[r²SCAN] tetragonal B1 Mg3 N3 in P4/mmm: theoretical energy gap = 0.63 eV
[r2SCAN+DMFT at 600 K with a fixed double counting, paramagnetic] cubic Sn1 Ta1 Ti2 in Fm-3m, double counting: fixed, bands: r2scan, kelvin: 600: paramagnetic DMFT band gap = 0.0 eV, DMFT mass enhancement = 1.13, Sommerfeld coefficient γ per formula unit from DMFT = 8.4 mJ/(mol K²), DMFT persistent local moment = 0.08 Bohr magnetons, DMFT instantaneous local magnetic moment = 1.613 Bohr magnetons